DFT results

| formula | symmetry | case | functional | formation energy with Fermi level at valence band top (charge +2) [eV] | formation energy with Fermi level at valence band top (charge +1) [eV] | formation energy with Fermi level at valence band top (charge 0) [eV] | formation energy with Fermi level at valence band top (charge -1) [eV] |
|---|---|---|---|---|---|---|---|
| tetragonal TaYBa2O6 | I4/m | Ta antisite on the Y site, optimal growth conditions for forming the defect | r²SCAN with HSE06 band edges | -8.32 | -3.70 | 1.35 | 6.04 |